Calculated properties

LiCaCoF6 in C2/c / r2SCAN+U shifted to the HSE06 gap / direct optical absorption onset E_onset at 1 μm⁻¹ 4.21 eV / theoretical energy difference ΔE (absorption onset minus band gap) 0.11 eV / direct optical absorption onset E_onset at 10 μm⁻¹ 5.16 eV / direct contribution to the absorption coefficient at 589 nm 0.00 per μm / η_max of an ideal 0.5 μm thick solar cell (direct transitions only) 0.0 %